Simulation summary

crystal; space group; case; method; remark; result
NbV4W5; P4/mmm; (110) surface, 6.5 Å film; DFT-PBEsol; doubtful; electronic density of states near the Fermi level (within about 0.2 eV) 1.079 states/eV per atom
lutetium(III) telluride; Fddd; (001) slab, t_film = 12.6 Å; MACE-MPA-0 (machine-learned potential); -; specific surface energy 0.35 J/m^2
KAu3Sn3; Pmmn; (001) slab, t_film = 9.3 Å; DFT (LDA); -; vacuum work function 4.50 eV
Pt16BiSb; C2/m; -; OFR2; doubtful: it includes the strain energy of another functional's geometry; formation energy -0.03 eV atom⁻¹
CaIrP; I4_1md; -; hybrid DFT (HSE06); -; calculated energy gap 0.00 eV
GeSi8C; R3m; (11-20) slab, t_film = 3.7 Å; DFT-PBEsol; -; ionization potential (IP) 5.17 eV
RbTlIn2I4; P2/m; substitutional cadmium on the thallium site, on 1 of 4 sublattice sites; DFT (r2SCAN); -; "lattice parameter a 8.655 Å; b-axis lattice constant 4.999 Å; c-axis lattice parameter 8.669 Å; average distance from the dopant site to its 6 nearest neighbors 3.383 Å; ΔV_atom/V_atom -1.570 %"
MgPd2Ag; P4/mmm; Au substituting for Pd, 1 in 16; r2SCAN+rVV10; doubtful: the average over energy may be far from the value at the Fermi level itself, and can even change the other way; electronic density of states near the Fermi level (within about 0.4 eV) 0.298 states/eV per atom